Calculated properties

LiMnSiO4 (Imma) by DFT (r2SCAN) => net spin moment 0.00 μB/atom